Calculated properties

| crystal | space group | system | method | density of states within about 0.2 eV of the Fermi level [states/eV per atom] |
|---|---|---|---|---|
| ScTa2Ga4 | I4/mmm, tetragonal | lattice fixed to that of ScV2Ga4 | WC | 0.393 |